With r2SCAN+rVV10, we obtain for NaYI4 in P2/m a b-axis hole effective mass of 0.79 m0, a m*h,a of 1.4 m0 and an effective mass of holes in the c direction of 7.8 m0.